DFT results

Formula; Space group; Method; Result
LaO6Ta3; P6_3/mcm; r²SCAN; average volume per atom 13.6 Å^3/atom
BeP2; P21/c; HSE; ΔHf -0.41 eV atom⁻¹